* MgNi4Sb in #216: HSE06 hybrid DFT (remark: doubtful: it includes the strain energy of another functional's geometry) E_f -0.1 eV/atom
* LiLaNI in #160: GGA-PBEsol E_f -1.3 eV/atom
* Zr4PdLi in P4/mmm: GGA-PBEsol E_f -0.2 eV/atom
* NaCaAsO4 in #82: GGA-PBEsol E_f -2.1 eV/atom
* NbZrCGe in #187: r2SCAN meta-GGA E_f -0.8 eV/atom
* Ni3PtAs8 in R-3: SevenNet-l3i5 (machine-learned potential) E_f -0.3 eV/atom
* CoNi3Ag2 in #10: HSE06 hybrid DFT (remark: doubtful: the cell isn't fully relaxed) E_f 0.1 eV/atom
* Hf2MoN in #71: DFT-LDA (remark: doubtful: it includes the strain energy of another functional's geometry) E_f -0.9 eV/atom
* TiIrPtAu in #47: optB88-vdW E_f -0.5 eV/atom
* Cr2NiPt5 in #139: GGA-PBEsol E_f -0.2 eV/atom
* AgNO3 in R-3c: vdW-DF2 E_f -0.3 eV/atom; vs experimental value: AgNO3 (Pbca): formation enthalpy = -123.1 kJ/mol (298 K)
* CuAlSTe in #9: DFT-LDA E_f -0.5 eV/atom
* HgGaCl in #156: TM (remark: doubtful: it includes the strain energy of another functional's geometry) E_f -0.3 eV/atom
* Sc3Ru2Zn in #123: GGA-PBEsol E_f -0.5 eV/atom
* AgGaSnS4 in #82: GGA-PBEsol E_f -0.5 eV/atom
* YNiSi in #194: HSE06 hybrid DFT E_f -0.8 eV/atom
* TaRh2Zn in #139: r²SCAN+D3(BJ)+SOC E_f -0.7 eV/atom
* YSc2GaC in #123: AM05 E_f -0.6 eV/atom
* defect chalcopyrite ZnAl2Te4: HSE06 hybrid DFT (remark: doubtful: it includes the strain energy of another functional's geometry) E_f -0.6 eV/atom
* Ti5Si in #65: GAM E_f -0.4 eV/atom
* RbScO2 in I-42d: r2SCAN meta-GGA E_f -2.9 eV/atom
* TiCu2 in #129: DFT-LDA E_f -0.1 eV/atom
* SnSi4C5 in Imm2: PET-OMat-S (machine-learned potential) E_f 0.0 eV/atom
* ordered LaSb0.25As0.75 in #221: DFT-LDA E_f -1.4 eV/atom
* Zn2Sn2SeTe3 in R3m: rev-vdW-DF2 E_f -0.3 eV/atom
* Zr5Ga in Cmmm: HSE06 hybrid DFT E_f -0.2 eV/atom
* SrMg5P4 in P-3m1: rMS-RPBEl E_f -0.8 eV/atom
* PtCo3Si4 in R3: r²SCAN+rVV10 (remark: doubtful: it includes the strain energy of another functional's geometry) E_f -0.4 eV/atom
* Pt2AuCu2 in #12: GGA-PBEsol E_f 0.0 eV/atom
* Rb2LaScS4 in #164: optB86b-vdW E_f -2.0 eV/atom
* Ti2PtN in #166: HSE06 hybrid DFT E_f -1.4 eV/atom
* Zn4Bi2IBr in #82: DFT-LDA E_f -0.2 eV/atom